PET-OMat-S (machine-learned potential) predicts that orthorhombic PbSiGe<sub>6</sub> (space group #38) has a mean atomic volume of 25.7 A^3/atom.